Computed values

formula & space group & method & computed band-gap energy [eV] \\
\hline
Li1 Na2 Sb1 Te4 & I$\bar{4}$ & HSE06 & 0.8 \\